Computed values

Compound	Symmetry	Case	Functional	Density of electronic states g(E) within roughly 0.2 eV on either side of the Fermi level [states/eV per atom]	Mean Fermi velocity ⟨vF⟩ [10⁵ m/s]
Ti2MoCu	P4/mmm	constrained to the Ti2MoAl lattice	rev-vdW-DF2	0.989	3.110